## amorphous indium gallium zinc oxide with an atomic ratio of In:Ga:Zn = 4:2:3, O atom (neighbours In at 2.10 Å (which has 5 O), In at 2.15 Å (5 O), In at 2.21 Å (5 O), In at 2.52 Å (6 O); 2.56 Å from the defect) at an O vacancy (charge 0; the missing O was bonded to 3 In; nearest metals In at 1.5 Å, In at 2.1 Å, In at 2.5 Å, Zn at 2.8 Å and Zn at 3.3 Å)
r2SCAN ΔSCF results
remark: not checked against measurements; a learned potential made the glass
core-electron binding energy shift ΔCEBE of O 1s from the O mean in the defect-free film: -0.73 eV

## BHCl₂* dissociation to BCl₂* + H* at the (0001) surface of cobalt
harmonic transition-state theory on optB88-vdW//rev-vdW-DF2 results
remark: the same calculation in rev-vdW-DF2 missed its lab check on barriers
log₁₀ of the forward rate constant kf (s⁻¹) at 200 °C: 11.3
log₁₀ of the forward rate constant kf (s⁻¹) at 300 °C: 11.8
log₁₀ of the forward rate constant kf (s⁻¹) at 400 °C: 12.1
log10 of the reverse rate constant in s⁻¹ at 300 °C, per site at unit coverages: 12.3
log10 of the reaction probability per gas-surface collision at 300 °C: 0.0